Cd$_2$SeI$_2$ (space group Cmc2$_1$) | r2SCAN+D4 (remark: the crystal is unstable) | decomposition energy for loss of solid I 1.05 eV per I atom
Ru$_2$TiP$_3$ (space group Pnma), spin polarization neglected | r2SCAN+rVV10 | cell volume per atom 14.1 Å^3/atom
CoPd5Ge3 (space group Amm2), no spin | DFT-r2SCAN | mass density 10.07 g/cm^3 | atomization energy per atom 4.42 eV atom⁻¹ | N(E$_F$) 0.289 per eV per atom
SnPo (space group Fm-3m) | r2SCAN+rVV10 | mass density 8.07 g/cm^3 | energy relative to competing phases -36 meV per atom | atomization energy per atom 3.10 eV atom⁻¹ | N(E$_F$) 0.01 per eV per atom
Ni$_5$Tc$_3$Ti$_8$ (space group Pm-3m) | DFT-r2SCAN | maximum atomic magnetic moment μ$_{max}$ 0.62 μB | magnetisation μ$_{0M}$ 0.00 T | absolute DOS spin polarization at E$_F$ 0.00 % | energy by which FM order is favored over the best competing order -5 meV per magnetic atom
IrNdPbLiO$_6$ (space group Pc) | DFT-r2SCAN (remark: 4f moments left out) | net magnetization 0.00 μB/atom
HfSc$_6$N$_6$ (space group R-3) | DFT-r2SCAN | mass density 5.50 g/cm^3 | atomization energy per atom 6.59 eV atom⁻¹ | N(E$_F$) 0.202 per eV per atom
Au$_2$Zn$_2$O$_3$ (space group R-3m) | DFT-r2SCAN | net magnetization 0.00 μB/atom